First-principles data

GaAl7P2As6 in Pm was studied in LAK, where its hole mass (harmonic mean over directions) equals 0.303 m_e.

lithium zinc arsenide in P63mc, No. 186 was studied in M11-L, where its hole mass (harmonic mean over directions) equals 0.240 m_e.

Within PBEsol+D3(BJ), K2I3Br in C2/m, No. 12 (remark: doubtful) is found to have a hole mass (harmonic mean over directions) of 1.704 m_e.

Sn2S3Se in P-1, No. 2 was studied in LDA, where its hole mass (harmonic mean over directions) equals 1.751 m_e.

C18H14O2S2 in P-1, No. 2 (under an applied pressure of 4 GPa) was studied in r²SCAN+rVV10 (remark: doubtful), where its hole mass (harmonic mean over directions) equals 1.220 m_e.

Within LAK, C5H13Cl3N2Zn in P21, No. 4 (remark: doubtful) is found to have a hole mass (harmonic mean over directions) of 3.658 m_e.

Sr4Si3O10 in I4/mmm, No. 139 was studied in GGA-PBEsol, where its hole mass (harmonic mean over directions) equals 1.105 m_e.

C6H6Al2F2O4 in P-1, No. 2 was studied in LDA (remark: doubtful), where its hole mass (harmonic mean over directions) equals 2.026 m_e.

Within TASK, the potassium barium mercury antimonide KBaHgSb in P-43m, No. 215 is found to have a hole mass (harmonic mean over directions) of 0.388 m_e and a median energy of the optical transitions of 2.904 eV.

Within TASK, C4H6N6O3 in C2/c, No. 15 (under an applied pressure of 2 GPa) (remark: doubtful) is found to have a hole mass (harmonic mean over directions) of 4.533 m_e.

Within r²SCAN+D3(BJ), carbon dioxide-III (under an applied pressure of 2 GPa) is found to have a hole mass (harmonic mean over directions) of 2.383 m_e.

Within GGA-PBEsol, MgTiO3 in P4mm (remark: doubtful) is found to have a hole mass (harmonic mean over directions) of 1.376 m_e.

chalcopyrite-type zinc silicon phosphide (biaxially strained by +0.8% in the (001) plane) was studied in TASK, where its hole mass (harmonic mean over directions) equals 0.303 m_e. Experiment gives unstrained ZnSiP2 (I-42d) a hole mass of 0.4 m_e.

Within r²SCAN, the indium gallium nitride In2GaN3 in P3m1, No. 156 is found to have a hole mass (harmonic mean over directions) of 0.170 m_e.

spinel ZnGa2O4 in Fd-3m (-0.8% uniaxial strain along [001]) was studied in GLLB-SC (remark: doubtful), where its hole mass (harmonic mean over directions) equals 1.606 m_e.

MnC18N5H16O4 in P-1, No. 2 was studied in rev-vdW-DF2 (remark: doubtful), where its hole mass (harmonic mean over directions) equals 1.333 m_e.

Within GGA-PBEsol, orthorhombic barium disilicide in Pnma, No. 62 ((100) biaxial strain, ε∥ = +3.6%, ε⊥ = 0) is found to have a hole mass (harmonic mean over directions) of 0.495 m_e, an energy relative to the unstrained cell of 17.88 meV/atom and a mean in-plane stress, positive in tension of 2.619 GPa.

Cs2CuBrCl6 in I4/mmm (+3% shear strain between [001] and [100]) was studied in GGA-PBEsol, where its hole mass (harmonic mean over directions) equals 0.661 m_e, its energy relative to the unstrained cell equals 0.387 meV/atom and its shear stress equals 0.142 GPa.

Within PBEsol+D3, indium sulfide in Cc, No. 9 (-1.5% uniaxial deformation along [010]) is found to have a hole mass (harmonic mean over directions) of 1.039 m_e.

SnZrSe2S2 in P-4, No. 81 was studied in r²SCAN, where its hole mass (harmonic mean over directions) equals 1.500 m_e.

Within GGA-PBEsol, Pb2Sn2GeSTe4 in Imm2, No. 44 (biaxially strained by +1% in the (001) plane) is found to have a hole mass (harmonic mean over directions) of 0.097 m_e, an energy relative to the unstrained cell of 2.224 meV/atom and a mean in-plane stress, positive in tension of 1.264 GPa.

Within TM, Ca2Cs2H2Cl3F in Cmcm, No. 63 (remark: doubtful) is found to have a hole mass (harmonic mean over directions) of 1.763 m_e.

Within GGA-PBEsol, Cd2SeTe in P-4m2, No. 115 is found to have a hole mass (harmonic mean over directions) of 0.120 m_e.

ZrW2S8 in P-3m1 was studied in vdW-DF2 (remark: doubtful), where its hole mass (harmonic mean over directions) equals 0.951 m_e.